Computed values

| formula | symmetry | system | theory | remark | result |
|---|---|---|---|---|---|
| CH₃NH* -> CH₂NH* + H* on γ-TiAl(110) with Al termination | - | - | rev-vdW-DF2 | not checked against measurements | ΔE_r (each adsorbed species calculated separately) 0.26 eV |
| ZnO (wurtzite), Mg content 58.3% of cation sites | - | stress-free, one quasi-random Mg28Zn20O48 cell, uniform polarization reversal through the layered hexagonal structure | r2SCAN meta-GGA | the same calculation in r2SCAN+rVV10 missed its lab check; real films switch at far lower fields | intrinsic switching field from the maximum slope of the energy path, forward 9.0 MV/cm; intrinsic coercive field from the maximum slope of the switching path, backward 9.1 MV/cm |
| non-crystalline Al₂O₃ with 7.2 surface OH groups per square nanometer | - | Mo(CO)6 adsorbed on a full inhibitor layer of iodoethane (bound by EtI + H* → C2H5* + HI; 4.5 per nm²), less one molecule per cell,, 1.11 nm² cell | transition-state theory on r²SCAN+rVV10 | not checked against measurements; one patch of a glass that a learned potential made; the slab has a lower form; with estimated vibrations | Arrhenius activation energy of molecular desorption at 250 °C 0.48 eV; log₁₀ of the Arrhenius prefactor for desorption of the intact molecule, in s⁻¹, at 250 °C 16.4; log10 of the rate coefficient for molecular desorption in s⁻¹ at 150 °C 10.7; log10 of the rate coefficient for molecular desorption in s⁻¹ at 250 °C 11.8; log10 of the rate coefficient for molecular desorption in s⁻¹ at 350 °C 12.5 |
| bare amorphous InGaZnO₄ substrate | - | surface Ga atom (bonded to 3 O, and to N of the adsorbate; 1.8 Å below the adsorbate-free surface's top heavy atom; one of 2 alike) beside the adsorbed product of the step Ta(NMe2)5 → Ta(NMe2)4* + NMe2*, coverage 0.86 per nm² | PBEsol ΔSCF on r²SCAN+rVV10 geometries | its lab check passed, but had no case like this; one small patch, and a learned potential made the glass; its calibration, in a metal, may not carry over; the product may have lower forms | Ga 2p3/2 BE (vs. E_vac of the adsorbate-free surface, one-point calibration to experiment) 1122.57 eV |
| amorphous phase of Si₂N₂O | - | reaction Si-N + HF → Si-F + H-N of one molecule with one Si-N bond, at one 1.75 Å bond picked as typical, with the attacked Si bonded to 4 N, and the leaving N to 3 Si at angles of 109° and 121° to the bond | rev-vdW-DF2 on r²SCAN+rVV10 geometries | the same calculation in r2SCAN+rVV10 missed its lab check on reaction energies; a learned potential made the glass; the attacked bond doesn't fully break | reaction energy ΔE referenced to the isolated molecule and the bare glass, negative if favorable 0.37 eV |
| 4H-silicon carbide | P6₃mc, hexagonal | interstitial Fe atom, in its lowest form at each charge | r2SCAN meta-GGA | not checked against measurements | minimum principal component of the elastic dipole tensor for q = 0 (positive = expansive) 11.9 eV; intermediate principal elastic dipole component, charge 0 (sign convention: positive = expansive) 14.7 eV; elastic dipole tensor, max. principal value (q = 0, > 0 for expansion) 14.7 eV |
| gaseous ZrCl(OH)3⁺ | - | doublet, cation of: chlorotrihydroxozirconium | ωB97X-D3(BJ) | a structure keeps a stray imaginary mode | largest O–Zr–O bond angle 117 deg |
| SiH3 adsorbed on Ru(0001), with a full layer of H in fcc hollows | - | coverage 0.99 per nm², intact | rev-vdW-DF2 | not checked against measurements; a bond of the surface opens | adsorption energy (negative if bound) -1.83 eV |
| one Sc atom on a free-standing trigonal-prismatic (1H) WSe₂ monolayer lacking one Se atom in the upper face and the Se atom directly beneath it | - | - | rev-vdW-DF2 on r²SCAN+rVV10 geometries | not checked against measurements | through-plane migration barrier across the sheet from the landing site 2.89 eV |
| CH₂N adsorbate on NbSi₂(10-12), Si-terminated | - | - | rev-vdW-DF2 | the surface itself rearranges | q_ads (Bader) -1.34 e; work function shift on adsorption at 1 adsorbate per 1.53 nm² -0.22 eV; highest harmonic wavenumber of the adsorbate 3050 cm-1 |
| hydroxylated monoclinic ZrO2(-111), with 4.5 bridging OH per nm² | - | tricarbonyl(trimethylenemethane)ruthenium adsorbed on a full inhibitor layer of butanethiol (bound by BuSH + OH* → C4H9S* + H2O; 3.0 per nm²), 1.33 nm² cell | ωB97M-V//r²SCAN+rVV10 | not checked against measurements; includes a rearrangement of the surface | energy change on adsorption of the intact molecule (negative if bound) -1.01 eV |
| Ga₂O₃ (amorphous) | - | O atom (bonded to 3 Ga at 1.85 to 1.90 Å), defect-free, quenched sample 4 | LAK on r²SCAN geometries | such values missed their lab check; a learned potential made the glass | NQCC C_Q for ¹⁷O 5.73 MHz |